DFT results

r²SCAN+rVV10 gives the etch step (*N)2Si(OH)2 + H2O(g) → (*N)Si(OH)3 + *NH (H2O breaking the Si-N back bond; once the site has reacted with 1 H2O; the site also has a dative bond to *NH2) on β-Si3N4(0001) with 6.0 NH2 and 6.0 NH per nm² (1.50 nm² cell) a Bader charge of the reacting N atom at the transition state of -2.26 e, a Bader charge of the reacting Si atom at the transition state of 3.24 e, a Bader charge of the reacting O atom at the transition state of -1.35 e and a Bader charge of the reacting H atom at the transition state of 0.59 e.